Crystal  Space group  Method  Result
ScSeO4  #7  DFT (r2SCAN)  average partial charge on scandium by Bader partitioning 2.13 e; average partial charge on selenium by Bader partitioning 2.58 e; average partial charge on oxygen by Bader partitioning -1.18 e
Ni5PtTe12  #12  r2SCAN+rVV10  average partial charge on nickel by Bader partitioning 0.08 e; average partial charge on platinum by Bader partitioning -0.47 e; average partial charge on tellurium by Bader partitioning 0.01 e
C6H2Cl4InN2S4  #63  r2SCAN+rVV10  average partial charge on indium by Bader partitioning 1.77 e; average partial charge on carbon by Bader partitioning -0.10 e; average partial charge on nitrogen by Bader partitioning -1.40 e; average partial charge on hydrogen by Bader partitioning 0.15 e; average partial charge on sulfur by Bader partitioning 0.97 e; average partial charge on chlorine by Bader partitioning -0.64 e
Y3MgIn3Te8  #166  r2SCAN+rVV10  average partial charge on yttrium by Bader partitioning 1.81 e; average partial charge on magnesium by Bader partitioning 1.65 e; average partial charge on indium by Bader partitioning 0.69 e; average partial charge on tellurium by Bader partitioning -1.14 e
Ba3Pt2Zn3  #63  DFT (r2SCAN)  average partial charge on barium by Bader partitioning 1.20 e; average partial charge on platinum by Bader partitioning -1.43 e; average partial charge on zinc by Bader partitioning -0.24 e
NiRu4Ir4  #139  DFT (r2SCAN)  average partial charge on nickel by Bader partitioning 0.20 e; average partial charge on ruthenium by Bader partitioning 0.21 e; average partial charge on iridium by Bader partitioning -0.26 e
Ag4In5Ga2  #2  DFT (r2SCAN)  average partial charge on silver by Bader partitioning -0.29 e; average partial charge on indium by Bader partitioning 0.18 e; average partial charge on gallium by Bader partitioning 0.12 e
Nb2Ru2BiAs  #6  DFT (r2SCAN)  average partial charge on niobium by Bader partitioning 1.25 e; average partial charge on ruthenium by Bader partitioning -0.90 e; average partial charge on bismuth by Bader partitioning -0.16 e; average partial charge on arsenic by Bader partitioning -0.54 e
VNiPd14  P4/mmm  DFT (r2SCAN)  average partial charge on vanadium by Bader partitioning 1.32 e; average partial charge on nickel by Bader partitioning 0.39 e; average partial charge on palladium by Bader partitioning -0.12 e
LaY2Ga4  Immm  DFT (r2SCAN)  average partial charge on lanthanum by Bader partitioning 1.44 e; average partial charge on yttrium by Bader partitioning 1.59 e; average partial charge on gallium by Bader partitioning -1.16 e
BaNiPtIn2  #129  DFT (r2SCAN)  average partial charge on barium by Bader partitioning 1.28 e; average partial charge on nickel by Bader partitioning -0.50 e; average partial charge on platinum by Bader partitioning -1.35 e; average partial charge on indium by Bader partitioning 0.28 e
CrCoIr6  #187  DFT (r2SCAN)  average partial charge on chromium by Bader partitioning 1.11 e; average partial charge on cobalt by Bader partitioning 0.63 e; average partial charge on iridium by Bader partitioning -0.29 e